Simulation summary

According to HSE06, the complex formed by a carbon-for-oxygen substitution and an oxygen vacancy in baddeleyite-type HfO2 (charge +1, spin 1/2, on the O site with 4 Hf at a mean 2.20 Å and the O site with 3 Hf at a mean 2.08 Å, about C1 symmetry, nucleus: O with 3 Hf at 2.05 to 2.12 Å, 4.4 Å from the atom with the most spin) (remark: this charge is never the stable one) has a ¹⁷O A-tensor eigenvalue of smallest magnitude of -7.72 MHz, an intermediate-magnitude principal value of the ¹⁷O hyperfine tensor of -7.77 MHz, a ¹⁷O A-tensor eigenvalue of largest magnitude of -16.1 MHz and an A_iso^core(¹⁷O) of 2.16 MHz.
According to HSE06 (relaxed in HSE06), interstitial O in amorphous In-Ga-Zn oxide (In:Ga:Zn = 1:2:1) (at a site where it rests at charge 0 as a peroxide ion, with O bonded to Ga at 1.87 Å, Zn at 2.22 Å, and O bonded to Zn at 1.96 Å, In at 2.15 Å) (remark: a learned potential made the glass; not checked against measurements, and a related check on crystals missed; one site in one model) has an E_CBM - E(-/0) of 0.46 eV, an E_CBM - E(2-/-) of 1.63 eV, an E(2-/0) - E_VBM of 1.80 eV, an E(-/0) - E_VBM of 2.39 eV and an E(2-/-) - E_VBM of 1.22 eV.